SrBi2O6 (P-31m), neutral Bi vacancy, 27-atom cell
functional: DFT-r2SCAN
mean outward shift of the defect site's first shell of neighbours: 0.010 Å
largest shift of a host atom: 0.922 Å

SrNiGe2 (R-3m), neutral vacancy on the Ge sublattice, calculated in a cell of 32 atoms
functional: DFT-r2SCAN
mean outward shift of the defect site's first shell of neighbours: 0.062 Å
largest shift of a host atom: 0.192 Å

Mn2CrGeS6 (R3), neutral Cr antisite on the Mn site (site 1 of 2), calculated in a cell of 30 atoms
functional: DFT-PBEsol
mean outward shift of the defect site's first shell of neighbours: 0.038 Å
largest shift of a host atom: 0.058 Å

Na2CuAs (Cmcm), neutral vacancy on the Na sublattice, calculated in a cell of 32 atoms
functional: DFT-r2SCAN
mean outward shift of the defect site's first shell of neighbours: -0.082 Å
largest shift of a host atom: 0.426 Å

Ta4WMo3 (Pmmm), neutral vacancy on the Mo sublattice (site 2 of 2), calculated in a cell of 32 atoms
functional: DFT-r2SCAN
mean outward shift of the defect site's first shell of neighbours: -0.045 Å
largest shift of a host atom: 0.049 Å

GaAlTeSe (P3m1), neutral Te-on-Se antisite (site 1 of 4), 48-atom cell
functional: r2SCAN+D3(BJ)
mean outward shift of the defect site's first shell of neighbours: 0.112 Å
largest shift of a host atom: 0.114 Å

In2Al5As7 (Cm), neutral In antisite on the As site (site 7 of 7), calculated in a cell of 42 atoms
functional: DFT-r2SCAN
mean outward shift of the defect site's first shell of neighbours: 0.173 Å
largest shift of a host atom: 0.239 Å

Au6Ag2Ge (Cmmm), neutral Au-on-Ag antisite, 27-atom cell
functional: DFT-r2SCAN
mean outward shift of the defect site's first shell of neighbours: 0.005 Å

CsCdN3O6 (R3), neutral vacancy on the N sublattice, calculated in a cell of 33 atoms
functional: DFT-HSE06
mean outward shift of the defect site's first shell of neighbours: -0.609 Å
largest shift of a host atom: 0.986 Å

Y4TeSe2 (R-3m), neutral vacancy on the Se sublattice, calculated in a cell of 28 atoms
functional: DFT-r2SCAN
mean outward shift of the defect site's first shell of neighbours: -0.126 Å
largest shift of a host atom: 0.145 Å

Mg6In2Ga (P-62m), neutral vacancy on the Mg sublattice (13-fold site), calculated in a cell of 27 atoms
functional: DFT-r2SCAN
mean outward shift of the defect site's first shell of neighbours: -0.050 Å
largest shift of a host atom: 0.143 Å

Ca5Ag2Al (Fmmm), neutral vacancy on the Al sublattice, calculated in a cell of 32 atoms
functional: DFT-r2SCAN
mean outward shift of the defect site's first shell of neighbours: 0.067 Å
largest shift of a host atom: 0.188 Å

Hf2NiSi2 (C2/m), neutral vacancy on the Hf sublattice (8-fold site), calculated in a cell of 30 atoms
functional: DFT-r2SCAN
mean outward shift of the defect site's first shell of neighbours: -0.015 Å
largest shift of a host atom: 0.081 Å

Pb4SSe3 (P4/mmm), neutral vacancy on the Se sublattice (site 1 of 2), calculated in a cell of 32 atoms
functional: DFT-r2SCAN
mean outward shift of the defect site's first shell of neighbours: -0.108 Å
largest shift of a host atom: 0.399 Å

CrGe2F6 (P-1), neutral vacancy on the Cr sublattice, calculated in a cell of 36 atoms
functional: r2SCAN+rVV10
mean outward shift of the defect site's first shell of neighbours: 0.333 Å
largest shift of a host atom: 1.102 Å

CaCuO2 (Cmmm), neutral vacancy on the Ca sublattice, calculated in a cell of 32 atoms
functional: DFT-r2SCAN
mean outward shift of the defect site's first shell of neighbours: 0.124 Å
largest shift of a host atom: 0.277 Å

LuF3 (lutetium trifluoride) (Pm-3m), neutral vacancy on the Lu sublattice, calculated in a cell of 32 atoms
functional: DFT-HSE06
mean outward shift of the defect site's first shell of neighbours: 0.064 Å
largest shift of a host atom: 1.301 Å

Si6C5Ge (Pm), neutral Si vacancy (site 1 of 6), 24-atom cell
functional: DFT-r2SCAN
mean outward shift of the defect site's first shell of neighbours: 0.013 Å
largest shift of a host atom: 1.843 Å

Mg4CdZn3O8 (P3m1), neutral Zn antisite on the Mg site (site 4 of 4), calculated in a cell of 48 atoms
functional: DFT-r2SCAN
mean outward shift of the defect site's first shell of neighbours: 0.010 Å
largest shift of a host atom: 0.018 Å

Mg2ZrPt3 (P4/mmm), neutral vacancy on the Pt sublattice (next to 8 Mg and 4 Pt), calculated in a cell of 24 atoms
functional: DFT-r2SCAN
mean outward shift of the defect site's first shell of neighbours: -0.013 Å
largest shift of a host atom: 0.027 Å

CaCu2GaGe (Imm2), neutral Cu antisite on the Ge site, calculated in a cell of 25 atoms
functional: DFT-r2SCAN
mean outward shift of the defect site's first shell of neighbours: -0.020 Å
largest shift of a host atom: 0.083 Å

Cr5Ir (P4/mmm), neutral vacancy on the Cr sublattice (13-fold site), calculated in a cell of 24 atoms
functional: DFT-PBEsol
mean outward shift of the defect site's first shell of neighbours: -0.049 Å
largest shift of a host atom: 0.160 Å

SrRh2P2 (P3221), neutral Rh vacancy (site 1 of 2), 30-atom cell
functional: DFT-r2SCAN
mean outward shift of the defect site's first shell of neighbours: 0.080 Å
largest shift of a host atom: 0.145 Å

Y2InAlN4 (Pm), neutral vacancy on the In sublattice, calculated in a cell of 32 atoms
functional: DFT-PBEsol
mean outward shift of the defect site's first shell of neighbours: 0.195 Å
largest shift of a host atom: 0.428 Å